Simulation summary

[HSE] c-Si, Hf_i, charge +2, spin 1, about C3v symmetry, nucleus: Si with 4 Si at 2.35 to 2.36 Å, 5.96 Å from the atom with the most spin, mean of 3 alike (remark: the ground state is unsure; the isotropic part lacks core polarization): ²⁹Si A-tensor principal component of least magnitude = -6.13 MHz, ²⁹Si hyperfine parameter A2 (principal values ordered by magnitude) = -6.20 MHz, largest-magnitude principal value of the ²⁹Si hyperfine tensor = -7.05 MHz